compound, case, method, remark, result
amorphous HfO2 surface bearing 6.7 OH groups per nm², "reaction HfCl4 → HfCl3* + Cl* at a full inhibitor layer of octylphosphonic acid (bound by OctPO3H2 + OH* → PC8H17O3* + H* + H2O; 5.0 per nm²), 1.19 nm² cell, gas at 10 Pa", transition-state theory on r2SCAN+rVV10, "not checked against measurements; from a constrained structure, not a true saddle; one patch of a glass that a learned potential made; the reference layer relaxed to a lower form; with estimated vibrations", log10 of the prefactor of the reaction from the adsorbed state in s⁻¹ at 250 °C 11.0; log10[k(250 °C)/s⁻¹] for the adsorbed precursor state reacting -19.8
bare (0001) face of ruthenium, "tris(acetylacetonato)rhodium adsorbed, 1.57 nm² cell", transition-state theory on optB88-vdW//r2SCAN+rVV10, not checked against measurements; crowded by its periodic images; the adsorbed molecule has a nearly broken bond, Arrhenius activation energy of molecular desorption at 250 °C 3.54 eV; log10 of the molecular desorption rate constant in s⁻¹ at 150 °C -19.6; log10 of the molecular desorption rate constant in s⁻¹ at 250 °C -11.5; log10 of the molecular desorption rate constant in s⁻¹ at 350 °C -6.1; log10 of the molecular desorption rate constant in s⁻¹ at 450 °C -2.2
clean TiN(100), "reaction [C4H9S]* + GaMe3 → Me* + [C4H9S]GaMe2 (GaMe3 = trimethylgallium) at a full inhibitor layer of butanethiol (bound by BuSH → C4H9S* + ½ H2; 5.6 per nm²), less one molecule per cell,, 1.78 nm² cell", r2SCAN+rVV10, not checked against measurements; in the adsorbed product the ligand only bridges to the surface; the reference layer relaxed to a lower form, "reaction energy with the products still adsorbed, referenced to the separated reactants 0.12 eV"
amorphous SiO2 surface bearing 4.1 OH groups per nm², "reaction O-H* + Mo(MeCp)(CO)2(NO) → O-Mo(CO)2(NO)* + MeCpH (Mo(MeCp)(CO)2(NO) = dicarbonyl(methylcyclopentadienyl)(nitrosyl)molybdenum) at a full inhibitor layer of (dimethylamino)trimethylsilane (bound by SiMe3(NMe2) + H* → SiC3H9* + C2H7N; 2.8 per nm²), less one molecule per cell,, 1.45 nm² cell, gas at 10 Pa", transition-state theory on ωB97M-V//r2SCAN+rVV10, "not checked against measurements; from a constrained structure, not a true saddle; includes a rearrangement of the surface; one patch of a glass that a learned potential made; the slab has a lower form; with estimated vibrations", "log kb (base 10, backward reaction, s⁻¹) at 250 °C 9.0"
bare (111) face of copper, "reaction Ru(EtCp)2 → Ru(EtCp)* + EtCp* (Ru(EtCp)2 = bis(ethylcyclopentadienyl)ruthenium) at a full inhibitor layer of 1,3-diisopropylimidazol-2-ylidene (bound by IiPr → IiPr*; 1.3 per nm²), less one molecule per cell,, 1.48 nm² cell", r2SCAN+rVV10, not checked against measurements, "ETS relative to the separated reactants 0.96 eV; reaction barrier from the adsorbed state 2.18 eV; reaction energy with the products still adsorbed, referenced to the separated reactants -0.76 eV"
bare (110) face of tungsten, "tetrakis(dimethylamido)hafnium adsorbed on a full inhibitor layer of phenol (bound by phenol → C6H5O* + ½ H2; 2.7 per nm²), less one molecule per cell,, 1.48 nm² cell", rev-vdW-DF2//r2SCAN+rVV10, not checked against measurements; its electronic state is in doubt, "adsorption energy for molecular (undissociated) adsorption, negative if favourable -0.87 eV"